Computed values

| Crystal | Space group | Method | Theoretical smallest direct gap [eV] | lab value |
|---|---|---|---|---|
| tetragonal PbSnF2Br2 | P4mm | GLLB-SC | 4.026 | - |
| trigonal SbI3 | P-31m | hybrid DFT (HSE06) | 2.286 | SbI3 (R-3): band gap 2.2 eV |